Simulation summary

compound & case & functional & remark & mixing energy relative to isostructural MoSeTe and MoSTe sheets [meV atom⁻¹] \\
\hline
Mo$_3$S$_2$SeTe$_3$ & free-standing 2D crystal & LDA & doubtful: the cell and its end members may not have kept one structure & -3.401 \\